{"compound": "aqueous-phase reaction of HF with SiH₂(SiH₃)-SiH₃ (Si cluster model) that breaks the Si-Si bond", "system": "6 further explicit waters, etchant at 1 mol/L, associative path", "method": "ωB97M-V/SMD//B3LYP-D4", "remark": "this method missed its lab check", "ΔG of the reactant complex vs. separated reactants (25 °C) [kJ mol⁻¹]": 29.8, "free energy of TS1 with respect to the isolated reactants at 25 °C (Si–F formation with 2 H transfers) [kJ mol⁻¹]": 84.7, "free energy of the adduct intermediate relative to the isolated reactants at 25 °C [kJ mol⁻¹]": 74.5, "G_rel(TS2) for Si-Si scission and H transfer (T = 25 °C, isolated reactants = 0) [kJ mol⁻¹]": 104.3, "ΔG(separated reactants → product complex) at 25 °C [kJ mol⁻¹]": -51.5}
{"compound": "Ta", "space_group": "P42/mnm", "system": "Rh on Ta's site, the lowest of the inequivalent sites", "method": "PBEsol on r2SCAN geometries", "remark": "not checked against measurements", "solution energy of Rh relative to bulk Rh [eV]": -1.38}
{"compound": "a-Al₂O₃ with 7.2 F/nm²", "system": "ligand transfer F* + Zn(C2H5)2 → C2H5* + ZnF(C2H5), which hands C2H5 to a top Al atom (originally bonded to 2 O and 2 F), 1.11 nm² cell", "method": "transition-state theory on HSE06-D3(BJ)//r2SCAN+rVV10", "remark": "r2SCAN+rVV10 missed its lab check on barriers; one patch of a glass that a learned potential made; the products lie above the transition state; the surface is metastable, as it has a lower form; this method's largest rise lies between other states", "log10 of the rate of passing over the activation barrier in s⁻¹ per available site, gas reactant at 1 Torr, 150 °C": 3.0, "log10 of the rate of passing over the activation barrier in s⁻¹ per available site, gas reactant at 1 Torr, 250 °C": 2.4, "log10 of the rate of passing over the activation barrier in s⁻¹ per available site, gas reactant at 1 Torr, 350 °C": 2.0, "lg(k/s⁻¹) at 150 °C, reactant already adsorbed": 6.4, "lg(k/s⁻¹) at 250 °C, reactant already adsorbed": 7.5, "lg(k/s⁻¹) at 350 °C, reactant already adsorbed": 8.3}
{"compound": "MgO", "space_group": "Fm-3m", "system": "vanadium (V, which isn't a vacancy) on Mg's site, in its lowest form at each charge", "method": "r2SCAN", "remark": "the supercell may bias an open shell's anisotropy; not checked against measurements", "formation energy sensitivity to equibiaxial tensile strain in the (001) plane for the defect with charge 0, ∂E_form/∂ε [meV/%]": -26, "slope of defect formation energy vs. axial tensile strain, uniaxial stress in the [110] direction, q = 0 [meV/%]": -12}
{"compound": "HfZrO4", "space_group": "Pc", "system": "W on Hf's site, polar orthorhombic phase, Hf and Zr in alternate (001) planes, charge 0, spin 1, about C1 symmetry, nucleus: Hf with 7 O at 2.03 to 2.26 Å, 3.5 Å from the atom with the most spin", "method": "PBEsol on HSE06 geometries", "remark": "hardly checked against measurements for such a metal; the isotropic part lacks core polarization", "Hf-177 isotropic HFCC [MHz]": 8.02, "¹⁷⁷Hf anisotropic hyperfine parameter b (A∥ = a + 2b) [MHz]": 0.35}
{"compound": "aqueous HO₂⁻ oxidation of Si-C in Si(OH)₂F-CH₃, a cluster model for low-k organosilicate glass", "system": "3 further explicit waters, etchant at 1 mol/L, multistep oxidation", "method": "PBE0-D3(BJ)/SMD//B3LYP-D4", "remark": "this method missed its lab check; the change with temperature is unreliable", "base-10 logarithm of the per-bond Eyring rate in s⁻¹ at 80 °C and an etchant concentration of 1 mol L⁻¹": -4.0}
{"compound": "Si(110) with a monolayer of hydrogen (one H bound to each top Si)", "system": "reaction Si-H* + Si2Cl6 → Si-Si(SiCl3)Cl2* + HCl (ligand exchange on a hydrogen-ended surface; SiCl3 = trichlorosilyl), 1.25 nm² cell", "method": "transition-state theory on rev-vdW-DF2//r2SCAN+rVV10", "remark": "not checked against measurements", "lg(k/s⁻¹) for passage over the barrier from the adsorbed state at 300 °C": -7.1, "lg(k/s⁻¹) for passage over the barrier from the adsorbed state at 400 °C": -4.1}
{"compound": "amorphous indium-gallium oxide (1:2 In:Ga)", "system": "O atom (bonded to 3 Ga; 3.34 Å from the defect) at an O vacancy holding one H (charge +1; as H on metal; the missing O was bonded to 1 In and 3 Ga; nearest metals Ga at 1.9 Å, Ga at 1.9 Å, Ga at 2.2 Å, In at 2.3 Å and Ga at 3.4 Å)", "method": "r2SCAN", "remark": "not checked against measurements; a learned potential made the glass; without the cell's charged background, about 0.2 eV higher per unit of positive charge; with the core hole its sign may differ", "initial-state ΔBE(O 1s) vs. the O mean in the defect-free film [eV]": -0.60, "initial-state O 1s core-level binding energy shift relative to the same atom in the defect-free structure [eV]": 0.20}
{"compound": "one additional Br atom incorporated in an amorphous Ru₅₀Ta₅₀ matrix", "system": "in one cell, at the most stable site, with nearby atoms Ru 2.56, Ta 2.60, Ta 2.66, Ta 2.69, Ru 2.80, Ru 2.84, Ta 2.84, Ta 3.06 Å away", "method": "r2SCAN", "remark": "a most stable site has a host atom moved to another place, and a lower one may have been missed; a learned potential made the glass", "vibrational frequency ν_min of Br (lowest of 3 modes, fixed host) [cm^-1]": 125, "frequency of the second-lowest of the three bromine vibrational modes with the host held fixed [cm^-1]": 147, "highest of the three Br vibrational frequencies with host atoms fixed [cm^-1]": 189}
{"compound": "rutile SnO₂(110) hydroxylated to 4.7 terminal OH and 4.7 bridging OH per nm²", "system": "surface O atom (bonded to 2 Sn, and to Sn of the adsorbate; 0.6 Å below the adsorbate-free surface's top heavy atom) beside the adsorbed product of the step (O)2Sn(NMe2)2* + H2O → (O)2Sn(NMe2)(OH)* + HNMe2 (earlier: Sn(NMe2)4 binds at O-H and loses NMe2 as HNMe2, then the grafted group loses NMe2 as HNMe2 to another O-H), coverage 0.78 per nm²", "method": "r2SCAN+rVV10", "remark": "one NMe2 had taken a further hydrogen beforehand, which the equation doesn't show; the product may have lower forms", "minimum O–Sn bond length [Å]": 2.10, "largest bonded O–Sn distance [Å]": 2.15, "distance from surface O to the bonded Sn atom of the adsorbate [Å]": 2.11}
{"compound": "non-polar Pbcn phase of Hf₀.₅Zr₀.₅O₂ with 3.12% of the cations replaced by Ba and 6.25% by Ta", "system": "stress-free, one quasi-random Zr15Hf14Ta2BaO64 cell", "method": "r2SCAN+rVV10", "V/N_cation [Å³]": 36.88}
{"compound": "AlN", "space_group": "P6₃mc, No. 186", "system": "cleavage along a (101̄0) plane doped with Sb at N sites, wurtzite structure, 1.62 Sb per nm² or 1 per 4 primitive cells of the plane, neutral cell, cut between atomic planes 1.79 Å apart, with Al and N outermost on both sides", "method": "r2SCAN+rVV10 on r2SCAN geometries", "remark": "not checked against measurements; may depend on the slab's thickness", "segregation energy per Sb atom from the bulk to the relaxed fracture surface (negative for an embrittler) [eV]": -6.82, "change in relaxed work of separation ΔW_sep/W_sep,0 relative to the pure crystal [%]": -33.7, "energy per unit cross-sectional area to cleave into two relaxed surfaces [J m-2]": 3.47}
{"compound": "MoCl₄* on Si-terminated tetragonal MoSi₂(112) with I* preadsorbed at 5.6 nm⁻²", "system": "1.24 nm² cell", "method": "rev-vdW-DF2", "remark": "the surface itself rearranges; the layer rearranges into a higher form than its reference, and a lower one may exist; the search may have missed a lower arrangement of the layer", "shortest Mo–Si bond length between adsorbate and surface [Å]": 2.45, "shortest adsorbate-surface Mo-Mo bond length [Å]": 3.27, "shortest Cl–Si bond length between adsorbate and surface [Å]": 2.15, "longest intra-adsorbate Mo-Cl bond length [Å]": 2.66}
{"compound": "reaction Al(N(CH3)2)2(Cp)* → Al(N(CH3)2)2* + (Cp)* on Al/Cu-terminated η2-CuAl(001) (axes b < c < a)", "method": "optB88-vdW//rev-vdW-DF2", "remark": "the same calculation in rev-vdW-DF2 missed its lab check; the barrier may be too low, as DFT didn't follow the whole path", "transition-state energy relative to the gas-phase reactant [eV]": -2.55}
{"compound": "regular Si-O bond near the interface of SiO2 on relaxed Si0.25Ge0.75(001)", "system": "2.1 Å into the amorphous SiO2 from interface 1, total charge 0, reaction: among the atoms of Si-O + H2, a step that breaks Si-O and H-H and forms Si-H and O-H", "method": "HISS", "remark": "one path at one site in one model; not checked against measurements", "EFS − EIS [eV]": 1.87}
{"compound": "the reaction AlH(CH3)2* → AlH(CH3)* + CH3* on Al/Co-terminated CoAl(110) precovered with 14.3 Al per nm²", "system": "0.91 nm² cell", "method": "RPBE//rev-vdW-DF2", "remark": "this method puts whole depositions too far uphill; it may split as it lands", "ΔrE for separately adsorbed species [eV]": -0.56}
{"compound": "gas-phase reaction Hf(CH3O)(MeCp)2(CH3) + Si(O)(OSiH3)2 → Hf(OSi(CH3)(OSiH3)2)(CH3O)(MeCp)2", "system": "second reactant: a molecular model of a silanone, which is an Si=O; surface modeled: silica", "method": "ωB97X-D3(BJ)", "Hf Hirshfeld charge (product) [e]": 0.63, "Si Hirshfeld charge (reaction site, product) [e]": 0.54}
{"compound": "ScAl₇N₈", "space_group": "Cm, No. 8", "system": "vanadium dopant on an aluminum site, an ordered alloy, on the 2a site with 4 N neighbours at a mean 1.91 Å", "method": "r2SCAN with HSE06 band edges", "remark": "a charge may not be stable; this method missed its lab check", "lowest stable charge state q [e]": -2}
{"compound": "amorphous indium-gallium oxide (1:5 In:Ga)", "system": "O atom (of a hydroxyl; neighbours Ga at 1.90 Å (which has 4 O), In at 2.27 Å (6 O), In at 2.35 Å (6 O); H at 0.972 Å; 0.97 Å from the defect) at interstitial H (charge +1; as a hydroxyl; nearest metals Ga at 2.3 Å, In at 2.6 Å, Ga at 2.7 Å, In at 2.9 Å and In at 2.9 Å)", "method": "r2SCAN", "remark": "not checked against measurements; a learned potential made the glass; without the cell's charged background, about 0.2 eV higher per unit of positive charge; with the core hole its sign may differ", "initial-state ΔBE(O 1s) vs. the O mean in the defect-free film [eV]": 1.24, "initial-state O 1s core-level binding energy shift relative to the same atom in the defect-free structure [eV]": 1.50}
{"compound": "lone P ad-atom on Zn(0001)", "method": "RPBE", "remark": "the same calculation in r2SCAN+rVV10 missed its lab check on barriers", "lowest hopping diffusion barrier [eV]": 0.343}
{"compound": "hydrogenated amorphous SiC with 42 atomic percent hydrogen (simulated as Si₄₀C₄₄H₆₀)", "system": "reaction Si-C + CH3OH → Si-OCH3 + H-C of one molecule with one Si-C bond, at one 1.88 Å bond picked for a low transition state, with the attacked Si bonded to 4 C, and the leaving C to 4 Si at angles of 85°, 119° and 137° to the bond, in the product", "method": "r2SCAN+rVV10", "remark": "the glass is a bond-switching model; other bonds change too; the attacked bond doesn't fully break", "Si(attacked)–C(leaving) distance [Å]": 2.17, "distance from the molecule-derived O to the attacked Si site [Å]": 1.93, "internuclear distance r from the transferred H to the O of the attacking molecule [Å]": 1.94, "leaving C–transferred H separation [Å]": 1.10}
{"compound": "amorphous indium gallium zinc oxide with an atomic ratio of In:Ga:Zn = 2:3:1", "system": "In atom (bonded to 6 O; 3.83 Å from the defect) at interstitial H (charge -1; as H on metal; nearest metals Ga at 1.7 Å, Zn at 1.8 Å, Ga at 2.7 Å, Ga at 3.1 Å and In at 3.2 Å)", "method": "r2SCAN", "remark": "not checked against measurements; a learned potential made the glass; usually not the lowest form at this charge; without the cell's charged background, about 0.2 eV higher per unit of positive charge; with the core hole its sign may differ", "initial-state ΔBE(In 1s) vs. the In mean in the defect-free film [eV]": -0.17, "initial-state In 1s core-level binding energy shift relative to the same atom in the defect-free structure [eV]": 0.07}
{"compound": "Si-N bond breaking at SiF₂-NH of the SiF₂NH(SiH₂NH) ring, a model cluster for silicon nitride, by HF in the presence of H₃O⁺ in water", "system": "3 further explicit waters, etchant at 1 mol/L, its parts already together, associative path", "method": "DLPNO-CCSD(T)/CBS//B3LYP-D4 plus ωB97M-V/SMD solvation", "remark": "this method missed its lab check; the change with temperature is unreliable; rough, as its top isn't a saddle; ωB97M-V's Si-N barriers are far below those from measured etch rates", "log10 of the per-bond transition state theory rate in s⁻¹ at 80 °C with 1 M preformed etchant complex": 7.5}
{"compound": "hydroxylated (001) face of monoclinic-phase ZrO₂ with bridge-bonded OH at an areal density of 7.5 nm⁻²", "system": "band of the antisymmetric Zr-O stretch of OH bonded to two Zr (2 modes per cell) at the reacting site after the step O-H* + MoO2Cl2 → O-MoO2Cl* + HCl, 1.1 nm² cell", "method": "rev-vdW-DF2", "remark": "the product may have lower forms", "avg. bond length (stretching bonds) [Å]": 2.113}